Calculated properties

When monoclinic Ir1 Ru1 Si4 Ti4 (space group C2/m) is calculated with PET-MAD-S 1.6 (machine-learned potential), the average volume per atom is 14.6 A^3/atom.